{"compound": "MnAlTe", "space_group": "F-43m", "method": "DFT (PBEsol)", "remark": "not the ground state", "volume [Å³/atom]": 21.9}
{"compound": "Sr2IrGe", "space_group": "Amm2", "method": "DFT (PBEsol)", "remark": "without LO-TO splitting", "highest zone-center phonon frequency [cm-1]": 253}
{"compound": "trigonal C3 Mo1 Nb1 Ta1", "space_group": "P-3m1, no. 164", "method": "PET-OMat-S (machine-learned potential)", "volume [Å³/atom]": 11.0}
{"compound": "tetragonal Hg1 Mg6 O7", "space_group": "I4/mmm, no. 139", "method": "DFT (PBEsol)", "formation energy [eV/atom]": -2.36}